DFT results

r2SCAN predicts that Y2Co7B3 (yttrium cobalt boride) in P6/mmm has a site magnetic moment (max.) of 1.96 μB, a J_s of 0.48 T, an absolute spin polarisation at the Fermi level of 61 % and a ferromagnetic stabilization energy relative to the lowest competing magnetic order of 5 meV per magnetic atom. In the lab, it shows an ordered moment of 0.5 μB (for Co, Co 6i1 site, neutron diffraction) and a saturation moment per atom of 0.11 μB. r2SCAN gives intermetallic HfNiRh2 in P4/mmm a site magnetic moment (max.) of 0.63 μB, a J_s of 0.20 T, an absolute spin polarisation at the Fermi level of 1 % and a ferromagnetic stabilization energy relative to the lowest competing magnetic order of 14 meV per magnetic atom. r2SCAN predicts that intermetallic NbFe3Ni12 in P4/mmm (remark: the magnetic order is undecided) has a site magnetic moment (max.) of 3.26 μB, a J_s of 0.00 T, an absolute spin polarisation at the Fermi level of 0.00 % and a ferromagnetic stabilization energy relative to the lowest competing magnetic order of -1 meV per magnetic atom. r²SCAN+rVV10 gives CoNb4Te4 (cobalt niobium telluride) in Pbam a site magnetic moment (max.) of 1.32 μB, a J_s of 0.00 T, an absolute spin polarisation at the Fermi level of 0.00 % and a ferromagnetic stabilization energy relative to the lowest competing magnetic order of -11 meV per magnetic atom. r2SCAN gives V2Rh5Ge (vanadium rhodium germanide) in P4/mmm a site magnetic moment (max.) of 0.81 μB, a J_s of 0.00 T, an absolute spin polarisation at the Fermi level of 0.00 % and a ferromagnetic stabilization energy relative to the lowest competing magnetic order of -7 meV per magnetic atom. r²SCAN+U+rVV10 gives caesium manganese chloride in R-3m a site magnetic moment (max.) of 4.47 μB, a J_s of 0.00 T and a ferromagnetic stabilization energy relative to the lowest competing magnetic order of -29 meV per magnetic atom. r2SCAN gives MnGaGe (manganese gallium germanide) in P4/nmm a site magnetic moment (max.) of 3.43 μB, a J_s of 0.00 T, an absolute spin polarisation at the Fermi level of 0.00 % and a ferromagnetic stabilization energy relative to the lowest competing magnetic order of -19 meV per magnetic atom. Experimentally, MnGaGe (P4/nmm) has an ordered moment of 1.66 μB (Cu2Sb type, for Mn, M(I) site) and a saturation magnetisation of 0.417 T (293 K). r2SCAN predicts that barium uranate(IV) in Pnma (remark: the magnetic order is undecided) has a site magnetic moment (max.) of 1.65 μB and a J_s of 0.27 T.